As for Ge in plane 4 (site 6, with 2 Ge and 2 Si as neighbours) at a contact of amorphous Ti0.50(Si,Ge)0.50 on Si0.5Ge0.5, wide sample 6 by r2SCAN (VASP, unrelaxed, cells: 2) → E_seg relative to the bulk -0.64 eV, change in electron barrier height (ΔΦB,n) -0.459 eV
P for Ge in plane 4 (site 3, with 1 Ge and 3 Si as neighbours) at a contact of amorphous Ti0.50(Si,Ge)0.50 on Si0.5Ge0.5, sample 6 by r2SCAN meta-GGA → dopant-induced volume change -3.02 Å³, remaining energy difference once the dopant is removed 0.0016 eV, magnitude of the irreversible volume change left after dopant removal 0.23 Å³
a Σ27(552) grain boundary in W, second form, with F for its roomy atom and H for its tight atom by r2SCAN meta-GGA → E_seg per defect -0.78 eV, specific grain-boundary energy 2.27 J m-2, GB expansion eGB 0.869 angstrom, specific resistance AR 1.771 fΩ m²
Cu Σ5(100) twist GB containing a vacancy at the expanded site by r2SCAN meta-GGA → E_seg per defect -0.747 eV, specific grain-boundary energy 1.041 J m-2, GB expansion eGB 0.428 angstrom
O adsorbed on monolayer Co on Rh(111) under -4% strain by the mean of r2SCAN and BEEF-vdW (remark: may be unconverged) → adsorbate-induced work function change at 1/4 ML 0.50 eV
atom of boron inserted among 1 Co and 3 Si neighbours in a void of the amorphous Co0.50Si0.50 contact film on Si (sample no. 1, site no. 1) by HSE06+SOC → E_seg relative to the bulk -1.12 eV, change in electron barrier height (ΔΦB,n) 0.01 eV
rhodium Σ11(113) boundary hosting silicon in interstitial void no. 1 by r2SCAN (CP2K, on a learned potential's structure, mesh ang: 28, transmission mesh ang: 130) → specific resistance AR 0.51 fΩ m²
oxygen on a monolayer of Ag on Au on Ag(111) at +2% strain by the mean of r2SCAN and BEEF-vdW → adsorption energy of atomic oxygen at 1/4 monolayer coverage -0.55 eV, frequency of the oxygen vibration normal to the surface at 1/4 ML coverage 348 cm⁻¹, energy cost of switching the first and second atomic layers with O on the surface 0.11 eV atom⁻¹